First-principles data

Calculations on a neutral O interstitial in Ti4GaAlN2 in P-6m2 (32-atom cell, from the pure elements) with TM (remark: doubtful: it includes the strain energy of another functional's geometry) yield a defect formation enthalpy ΔH_f of -3.14 eV.